Within harmonic transition-state theory on RPBE//rev-vdW-DF2, the AlH(CH$_{3}$)$_{2}$Cl* + Ti(CH$_{3}$)Cl$_{2}$* ⟶ Al(CH$_{3}$)$_{2}$Cl* + TiH(CH$_{3}$)Cl$_{2}$* step at the Al-terminated γ-TiAl (110) slab (remark: the saddle is only one stage's, and another may be higher; the barrier may be far too high, as the path may not begin at the reactant's lowest pose; the path may not begin at the reactant's pose; DFT didn't follow the whole path) is found to have a log10 of the backward rate constant in s⁻¹ (300 °C, per site at unit coverages) of 1.9.